Computed values

According to r2SCAN, Al_{Ga} (next to 2 As and 2 Bi) in Ga4As3Bi [#5] (substitution level 1/24) has a lattice constant a of 8.273 Å, a lattice constant b of 11.73 Å, a lattice constant c of 4.116 Å, a mean distance from the doped site to its 4 nearest neighbours of 2.543 Å and a change in volume per atom of 0.045 %.
According to PBEsol, the Y5Ru4Ni(101) surface [#123] (9.9 Å thin film) has a density of states within about 0.2 eV of the Fermi level of 0.809 states/eV per atom.
At the LDA level, the L21 TiCo2Al(110) surface (6.1 Å thin film) shows a density of states within about 0.2 eV of the Fermi level of 0.864 states/eV per atom and a largest spin moment on one atom of 0.000 μB.
According to GAM, TaSe4 [#124] has a theoretical band gap of 0.0 eV.
According to LDA, the Y3Co2(10-11) surface [#164] (9.8 Å thin film) (remark: doubtful: it includes the strain energy of another functional's geometry) has a surface energy of 1.3 J/m².
At the r2SCAN level, zinc-blende cobalt mononitride shows a volume of 9 Å³ per atom.
At the HSE12 level, stannite Cu2HgSiTe4 [#121] shows a theoretical smallest direct gap of 1.124 eV.
According to HSE06, the Li5ReN4(010) surface [#59] (13.4 Å thin film) has a theoretical band gap of 3.4 eV.
According to r2SCAN+D3(BJ), neutral V_{Al} (site 1 of 2) in In3AlN4 [#6] (32-atom supercell) has a net spin moment of the cell of 3 μB and a largest spin moment on one atom of 0.696 μB.
According to HSE06+D3, a 2D sheet of Sb2SeTe2 [#11] (1L) has a mean distance to the nearest neighbour of 2.817 Å, a height between the outermost atoms of 7.597 Å, a lattice constant a of 4.160 Å and a lattice constant b of 7.237 Å.
At the r2SCAN+SOC level, Ga_{Cd} (site 6 of 7) in MgCd7SSe7 [#156] (substitution level 1/21) (remark: doubtful: it includes the strain energy of another functional's geometry) shows a substitution energy of 1.1 eV.
At the PET-OMat-S (machine-learned potential) level, Ir5Co9 [P3m1] shows a shear modulus (Hill average) of 112.4 GPa, a Young's modulus (Hill average) of 283.0 GPa, an elastic constant C11 of 382.2 GPa, an elastic constant C12 of 120.7 GPa, an elastic constant C13 of 103.5 GPa and an elastic constant C33 of 344.0 GPa.